DFT results

Ag₂Pd₅Te (I4mm, tetragonal) | PET-OMat-S (machine-learned potential) | bulk modulus 117 GPa
CdSnHg4Zn2Te8 (Cm) | PET-OMat-S (machine-learned potential) | bulk modulus 23 GPa
Cd₃SeTe₂ (P3̄m1, trigonal) | DFT (r2SCAN) | bulk modulus 58 GPa
IrPb2 (Fm-3m) | DFT (r2SCAN) | bulk modulus 97 GPa
ordered Co₂Sn₀.₅Ge₀.₅ (Pmc2₁, orthorhombic) | PET-OMat-S (machine-learned potential) | bulk modulus 164 GPa
MoHfTi₂C₄ (C2/m, monoclinic) | PET-OMat-S (machine-learned potential) | bulk modulus 265 GPa
Hf₃LiO₆ (Cm, monoclinic) | MACE-MPA-0 (machine-learned potential) | bulk modulus 158 GPa
CdSr₂H₆ (P3̄m1, trigonal), using the Sr₂MgH₆ cell parameters | DFT-PBEsol | bulk modulus 59 GPa
Cr6SnP (Pm-3) | SevenNet-l3i5 (machine-learned potential) | bulk modulus 268 GPa
Ga₄Pt₅Mn (P4/mmm, tetragonal) | DFT (r2SCAN) | bulk modulus 185 GPa
Ti3Nb3Au2 (R32) | PET-OMat-S (machine-learned potential) | bulk modulus 155 GPa
Cs2WBr6 (Fm-3m) | MACE-MPA-0 (machine-learned potential) | bulk modulus 7 GPa
V10Os (C2/m) | MACE-MPA-0 (machine-learned potential) | bulk modulus 216 GPa
Ni₂PdPt₂Fe₃ (Pmmm, orthorhombic) | SevenNet-0 (machine-learned potential) (remark: doubtful: it relaxed to a cell whose proportions differ from the given one's by over 8%) | bulk modulus 115 GPa
Pt₄Pd (C2/m, monoclinic) | SevenNet-l3i5 (machine-learned potential) | bulk modulus 234 GPa
Hf₃B₂ (P4/mbm, tetragonal), using the Ta₃B₂ cell parameters | DFT-PBEsol | bulk modulus 275 GPa